Simulation summary

## thermal ALD of CuAl2 on Al-terminated θ-CuAl2(001) from Cu(acac)2, then AlH3(N(CH3)3), doses: 10 Pa for 2 s then 100 Pa for 10 s, with 5 s purges, acac: acetylacetonate
a mean-field microkinetic model on RPBE//rev-vdW-DF2 (worse than guessing on published processes) results
remark: this model missed its lab check; the precursor already loosens a ligand as it lands; the model has no sink for the precursor's carbon, so any that stays limits growth; saturation is unsure, as dense layers rebuild the surface; the cycles deposit an excess of the co-reactant's metal, with solid Al2O3 favoured; the co-reactant alone keeps depositing its own metal
net per-cycle Al growth at 400 °C: 500000 atoms/nm²
net per-cycle Cu growth at 400 °C: 0.00 atoms/nm²

## thermal ALD of Al3Ta on Al-terminated Al3Ta(110) from TaCp(CO)4, then AlH3(N(CH3)3), doses: 10 Pa for 2 s then 100 Pa for 10 s, with 5 s purges
a mean-field microkinetic model on optB88-vdW//rev-vdW-DF2 (worse than guessing on published processes) results
remark: this model missed its lab check; the model has no sink for the precursor's carbon, so any that stays limits growth; saturation is unsure, as dense layers rebuild the surface; no growth of Al3Ta, with solid C favoured; that may be false, as this functional puts deposition too far uphill; the co-reactant alone keeps depositing its own metal; not yet steady
net per-cycle Al growth at 100 °C: 0.27 atoms/nm²
net per-cycle Ta growth at 100 °C: 0.00 atoms/nm²

## thermal ALD of Al3Ti on Al-terminated Al3Ti(110) from TiCpCl3, then Al(N(CH3)2)3, then H2, doses: 10 Pa for 2 s then 100 Pa for 10 s then 100 Pa for 10 s, with 5 s purges
a mean-field microkinetic model on RPBE//rev-vdW-DF2 (worse than guessing on published processes) results
remark: this model missed its lab check; the model has no sink for the precursor's carbon, so any that stays limits growth; no growth of Al3Ti; that may be false, as this functional puts deposition too far uphill
net per-cycle Al growth at 200 °C: 0.00 atoms/nm²
net per-cycle Ti growth at 200 °C: 0.00 atoms/nm²
net per-cycle Al growth at 300 °C: 0.00 atoms/nm²
net per-cycle Ti growth at 300 °C: 0.00 atoms/nm²

## IrAl-on-IrAl(110) atomic layer deposition (thermal, Ir(CH₂CHCH₂)₃ → AlH₃(N(CH₃)₃), Al/Ir-terminated substrate), doses: 10 Pa for 2 s then 100 Pa for 10 s, with 5 s purges
a mean-field microkinetic model on optB88-vdW//rev-vdW-DF2 (worse than guessing on published processes) results
remark: this model missed its lab check; the model has no sink for the precursor's carbon, so any that stays limits growth; the cycles deposit an excess of the co-reactant's metal, with solid C favoured; the co-reactant alone keeps depositing its own metal
net per-cycle Al growth at 200 °C: 5100 atoms/nm²
net per-cycle Ir growth at 200 °C: 0.00 atoms/nm²

## thermal atomic layer deposition of CoAl from CoH(PF₃)₄ followed by Al(CH₃)₃ on the mixed Al/Co-terminated CoAl(110) surface, doses: 10 Pa for 2 s then 100 Pa for 10 s, with 5 s purges
a mean-field microkinetic model on RPBE//rev-vdW-DF2 (worse than guessing on published processes) results
remark: this model missed its lab check; growth from the precursor alone may be false; no growth of CoAl, with solid C favoured; that may be false, as this functional puts deposition too far uphill
net per-cycle Al growth at 100 °C: 0.00 atoms/nm²
net per-cycle Co growth at 100 °C: 0.00 atoms/nm²
net per-cycle Al growth at 200 °C: 0.00 atoms/nm²
net per-cycle Co growth at 200 °C: 0.00 atoms/nm²
net per-cycle Al growth at 300 °C: 0.00 atoms/nm²
net per-cycle Co growth at 300 °C: 0.00 atoms/nm²

## thermal ALD of Al3Sc on Al/Sc-terminated Al3Sc(111) from ScBr3, then AlCl3, then H2, doses: 10 Pa for 2 s then 100 Pa for 10 s then 100 Pa for 10 s, with 5 s purges
a mean-field microkinetic model on rev-vdW-DF2 (worse than guessing on published processes) results
remark: this model missed its lab check; saturation is unsure, as dense layers rebuild the surface; etching; that may be false, as this functional puts deposition too far uphill; the outcome rests on a by-product's vapour pressure, which is very unsure; growth may be false, as a reactant would probably just condense
net per-cycle Al growth at 300 °C: -3.6 atoms/nm²
net per-cycle Sc growth at 300 °C: -1.2 atoms/nm²

## thermal ALD of NiAl on Al/Ni-terminated NiAl(110) from Ni(iPr-dad)2, then Al(CH3CH(CH2)CH3)3, doses: 10 Pa for 2 s then 100 Pa for 10 s, with 5 s purges, iPr-dad: 1,4-diisopropyl-1,4-diazabutadiene
a mean-field microkinetic model on r²SCAN+rVV10//rev-vdW-DF2 (worse than guessing on published processes) results
remark: this model missed its lab check; the model has no sink for the precursor's carbon, so any that stays limits growth; no growth of NiAl, with solid C favoured; that may be false, as this functional puts deposition too far uphill
net per-cycle Al growth at 400 °C: 0.00 atoms/nm²
net per-cycle Ni growth at 400 °C: 0.00 atoms/nm²

## thermal ALD of TiAl on Al-terminated γ-TiAl(110) from TiCl4, then Al(CH3CH(CH2)CH3)3, doses: 10 Pa for 2 s then 100 Pa for 10 s, with 5 s purges
a mean-field microkinetic model on optB88-vdW//rev-vdW-DF2 (worse than guessing on published processes) results
remark: this model missed its lab check; saturation is unsure, as dense layers rebuild the surface; no growth of TiAl, with solid TiC favoured; that may be false, as this functional puts deposition too far uphill; not yet steady
net per-cycle Al growth at 100 °C: 0.00 atoms/nm²
net per-cycle Ti growth at 100 °C: 0.048 atoms/nm²

## thermal ALD of RhAl on the Al/Rh termination of RhAl(110) with Rh(acac)3 in the first half-cycle and AlH(CH₃)₂ in the second, doses: 10 Pa for 2 s then 100 Pa for 10 s, with 5 s purges, acac: acetylacetonate
a mean-field microkinetic model on r²SCAN+rVV10//rev-vdW-DF2 (worse than guessing on published processes) results
remark: this model missed its lab check; the model has no sink for the precursor's carbon, so any that stays limits growth; the cycles deposit an excess of the co-reactant's metal, with solid C favoured; the co-reactant alone keeps depositing its own metal
net per-cycle Al growth at 300 °C: 3.2 atoms/nm²
net per-cycle Rh growth at 300 °C: 0.00 atoms/nm²
net per-cycle Al growth at 400 °C: 320 atoms/nm²
net per-cycle Rh growth at 400 °C: 0.00 atoms/nm²

## thermal ALD of RuAl on Al-terminated RuAl(100) from Ru(EtCp)2, then Al(CH3CH(CH2)CH3)3, doses: 10 Pa for 2 s then 100 Pa for 10 s, with 5 s purges
a mean-field microkinetic model on r²SCAN+rVV10//rev-vdW-DF2 (worse than guessing on published processes) results
remark: this model missed its lab check; depends on steps whose barriers are unknown; the model has no sink for the precursor's carbon, so any that stays limits growth; the cycles deposit an excess of the co-reactant's metal; the co-reactant alone keeps depositing its own metal
net per-cycle Al growth at 400 °C: 2.4e+06 atoms/nm²
net per-cycle Ru growth at 400 °C: 0.0052 atoms/nm²